Calculated properties

Calculations on Pt5GeP in P4/mmm with HISS yield a calculated band gap of 0.00 eV.
Calculations on UAuSb2 in #129 (+1% (001) biaxial strain) with SOGGA yield a calculated band gap of 0.00 eV.